Computed values

PBE0-D3(BJ) predicts that gaseous GaCl2(hmds) (hmds: bis(trimethylsilyl)amido) has a Ga-L bond length (L bound through Cl) of 2.127 Å, a Ga-L bond length (L bound through N) of 1.810 Å, an IAO atomic charge at the Ga center of 0.88 e and an atoms-in-molecules (AIM) charge of the central Ga atom of 1.65 e. ωB97X-D3(BJ) gives gaseous GaCl2(NEtMe)⁺ (doublet, cation of: dichloro(ethylmethylamido)gallium) a distance between the central Ga atom and a coordinating Cl atom of 2.075 Å, a Ga–N distance of 1.957 Å, an angle subtended at Ga by two Cl atoms of 134 deg and a Cl–Ga–N valence angle of 113 deg. PBE0-D3(BJ) predicts that gaseous GaCl3(NH2Me) has a Ga-L bond length (L bound through Cl) of 2.149 Å, a Ga-L bond length (L bound through N) of 2.046 Å, an IAO atomic charge at the Ga center of 0.78 e and an atoms-in-molecules (AIM) charge of the central Ga atom of 1.67 e. PBE0-D3(BJ) predicts that gaseous GaCl3(CO) has a Ga-L bond length (L bound through Cl) of 2.125 Å, a Ga-L bond length (L bound through C) of 2.312 Å, an IAO atomic charge at the Ga center of 0.73 e and an atoms-in-molecules (AIM) charge of the central Ga atom of 1.65 e. ωB97X-D3(BJ) gives gaseous GaCl(NEtMe)⁻ (singlet, anion of: chloro(ethylmethylamido)gallium) a Ga–Cl distance of 2.410 Å, a Ga–N distance of 1.937 Å and a Cl–Ga–N valence angle of 96 deg. ωB97X-D3(BJ) predicts that gaseous GaClI2⁻ (doublet, anion of: chlorodiiodogallium) has a Ga–Cl distance of 2.245 Å, a distance between the central Ga atom and a coordinating I atom of 2.599 Å, a smallest ∠(Cl–Ga–I) of 107 deg, a largest angle subtended at Ga by Cl and I of 108 deg and an angle subtended at Ga by two I atoms of 109 deg. ωB97X-D3(BJ) gives gaseous GaCl(OiPr)⁺ (singlet, cation of: chloro(isopropoxo)gallium) (remark: the ion is at best metastable) a Ga–Cl distance of 2.027 Å, a Ga–O distance of 1.707 Å and a Cl–Ga–O valence angle of 172 deg. ωB97X-D3(BJ) gives gaseous GaCl2(OiPr)⁻ (doublet, anion of: dichloro(isopropoxo)gallium) a distance between the central Ga atom and a coordinating Cl atom of 2.272 Å, a Ga–O distance of 1.849 Å, an angle subtended at Ga by two Cl atoms of 106 deg, a smallest ∠(Cl–Ga–O) of 107 deg and a largest angle subtended at Ga by Cl and O of 108 deg.